monoclinic SrCuSbSe<sub>3</sub> (space group P2<sub>1</sub>/m, monoclinic) by r2SCAN+rVV10 -> Sr-projected ⟨ω<sub>ph</sub>⟩ 105 cm^-1, Cu-projected ⟨ω<sub>ph</sub>⟩ 104 cm^-1, Sb-projected ⟨ω<sub>ph</sub>⟩ 95 cm^-1, Se-projected ⟨ω<sub>ph</sub>⟩ 124 cm^-1
orthorhombic Mg<sub>6</sub>Sn<sub>2</sub>Si (space group Immm, orthorhombic) by r²SCAN -> Mg-projected ⟨ω<sub>ph</sub>⟩ 202 cm^-1, Sn-projected ⟨ω<sub>ph</sub>⟩ 112 cm^-1, Si-projected ⟨ω<sub>ph</sub>⟩ 234 cm^-1